Calculated properties

rev-vdW-DF2 run on the reaction Si3H8* → SiH3SiH2SiH2* + H* on Si-terminated tetragonal MoSi2(112) precovered with 4.0 N(CH3)2 per nm², 1.24 nm² cell finished: Si-H distance in the transition state (breaking bond) = 1.99 Å, magnitude of the transition state's imaginary frequency (rigid slab) = 425 cm-1, net Bader charge on the adsorbate in the transition state = -0.48 e, zero-point correction to the forward barrier = -0.08 eV
rev-vdW-DF2 run on reaction SiH4* → SiH3* + H* on Si-terminated CoSi2(111) precovered with 2.7 (Cp) per nm², slab area 1.49 × 10⁻¹⁴ cm² per cell (remark: the barrier may be too high, as the path starts above the reactants' lowest state; the layer rearranges into a higher form than its reference, and a lower one may exist; the search may have missed a lower arrangement of the layer; the saddle is mainly another motion than the bond's breaking) finished: Si-H distance in the transition state (breaking bond) = 1.57 Å, magnitude of the transition state's imaginary frequency (rigid slab) = 47 cm-1, net Bader charge on the adsorbate in the transition state = 0.01 e, zero-point correction to the forward barrier = -0.03 eV
rev-vdW-DF2 run on H atom transfer from adsorbed SiHI3 to the Si-terminated Mo5Si3(110) surface, leaving SiI3* (remark: it probably has a faster way to split; DFT didn't follow the whole path) finished: Si-H distance in the transition state (breaking bond) = 1.53 Å, magnitude of the transition state's imaginary frequency (rigid slab) = 38 cm-1, net Bader charge on the adsorbate in the transition state = -0.11 e, zero-point correction to the forward barrier = -0.02 eV
rev-vdW-DF2 run on H transfer to the surface (Si2H6* → SiH3SiH2* + H*) on the Si-terminated NiSi2(111) slab with a preadsorbed Cl layer of 9.5 atoms nm⁻², slab area 1.15 × 10⁻¹⁴ cm² per cell (remark: the surface itself rearranges; the layer rearranges into a higher form than its reference, and a lower one may exist) finished: Si-H distance in the transition state (breaking bond) = 1.98 Å, magnitude of the transition state's imaginary frequency (rigid slab) = 948 cm-1, net Bader charge on the adsorbate in the transition state = -0.12 e, zero-point correction to the forward barrier = -0.06 eV
rev-vdW-DF2 run on H transfer to the surface (SiHCl3* → SiCl3* + H*) on the Si-terminated NbSi2(10-12) slab with a preadsorbed Cl layer of 9.1 atoms nm⁻², slab area 1.53 × 10⁻¹⁴ cm² per cell (remark: the layer has a lower arrangement that the search missed; the surface itself rearranges; counts from the reactant's rearranged layer; the top may be too high, as its layer is in a higher form than the reactant's; the search may have missed a lower arrangement of the layer; may include a further rebuilding of the surface) finished: Si-H distance in the transition state (breaking bond) = 2.00 Å, magnitude of the transition state's imaginary frequency (rigid slab) = 861 cm-1, net Bader charge on the adsorbate in the transition state = -0.43 e, zero-point correction to the forward barrier = -0.09 eV
rev-vdW-DF2 run on H transfer to the surface (SiH2I2* → SiHI2* + H*) on the Si-terminated TaSi2(10-12) slab with a preadsorbed I layer of 6.5 atoms nm⁻², slab area 1.53 × 10⁻¹⁴ cm² per cell (remark: the barrier may be far too high, as the path may not begin at the reactant's lowest pose; the surface itself rearranges; the search may have missed a lower arrangement of the layer; a lower path, on which other bonds change too, may exist) finished: Si-H distance in the transition state (breaking bond) = 2.04 Å, magnitude of the transition state's imaginary frequency (rigid slab) = 146 cm-1, net Bader charge on the adsorbate in the transition state = -0.47 e, zero-point correction to the forward barrier = -0.11 eV
rev-vdW-DF2 run on the reaction SiH3Cl* → SiH2Cl* + H* on Si-terminated PtSi(011) (axes b < a < c) precovered with 4.4 PF3 per nm², 1.58 nm² cell (remark: the layer has a lower arrangement that the search missed; counts from the reactant's rearranged layer; the search may have missed a lower arrangement of the layer) finished: Si-H distance in the transition state (breaking bond) = 1.63 Å, magnitude of the transition state's imaginary frequency (rigid slab) = 102 cm-1, net Bader charge on the adsorbate in the transition state = -0.08 e, zero-point correction to the forward barrier = -0.04 eV
rev-vdW-DF2 run on SiH4* → SiH3* + H* on the Ni-terminated δ-Ni2Si(100) surface (b < a < c setting) with 13.4 Si/nm² preadsorbed, slab area 1.05 × 10⁻¹⁴ cm² per cell (remark: the surface itself rearranges) finished: Si-H distance in the transition state (breaking bond) = 1.78 Å, magnitude of the transition state's imaginary frequency (rigid slab) = 350 cm-1, net Bader charge on the adsorbate in the transition state = -0.30 e, zero-point correction to the forward barrier = -0.07 eV
rev-vdW-DF2 run on the reaction SiH2I2* → SiHI2* + H* on Co/Si-terminated CoSi(100) precovered with 2.6 acac per nm², 1.56 nm² cell, acac: acetylacetonate finished: Si-H distance in the transition state (breaking bond) = 2.65 Å, magnitude of the transition state's imaginary frequency (rigid slab) = 342 cm-1, net Bader charge on the adsorbate in the transition state = -0.33 e, zero-point correction to the forward barrier = -0.05 eV
rev-vdW-DF2 run on dissociation of adsorbed SiH3CH3 into adsorbed SiH2CH3 and H on Cl-covered, Si-terminated tetragonal WSi2(112) (8.0 Cl nm⁻²), slab area 1.24 × 10⁻¹⁴ cm² per cell (remark: the layer has a lower arrangement that the search missed; the surface itself rearranges; counts from the reactant's rearranged layer; the top may be too high, as its layer is in a higher form than the reactant's; may include a further rebuilding of the surface) finished: Si-H distance in the transition state (breaking bond) = 2.12 Å, magnitude of the transition state's imaginary frequency (rigid slab) = 747 cm-1, net Bader charge on the adsorbate in the transition state = -0.18 e, zero-point correction to the forward barrier = -0.04 eV
rev-vdW-DF2 run on cleavage of adsorbed SiH4 to adsorbed SiH3 plus adsorbed H on Ru/Si-terminated CsCl-type RuSi(110) precovered to 6.2 CO per nm², slab area 0.97 × 10⁻¹⁴ cm² per cell finished: Si-H distance in the transition state (breaking bond) = 3.29 Å, magnitude of the transition state's imaginary frequency (rigid slab) = 417 cm-1, net Bader charge on the adsorbate in the transition state = -0.26 e, zero-point correction to the forward barrier = -0.05 eV
rev-vdW-DF2 run on the reaction SiH3Cl* → SiH2Cl* + H* on Si-terminated IrSi(011) (axes b < a < c) precovered with 5.1 F per nm², 1.57 nm² cell finished: Si-H distance in the transition state (breaking bond) = 1.65 Å, magnitude of the transition state's imaginary frequency (rigid slab) = 18 cm-1, net Bader charge on the adsorbate in the transition state = 0.21 e, zero-point correction to the forward barrier = 0.02 eV